First-principles data

formula & space group & functional & theoretical band gap [eV] \\
\hline
Al$_{3}$Au$_{5}$PdZr$_{3}$ & Imm2 & HSE06 hybrid DFT & 0.00 \\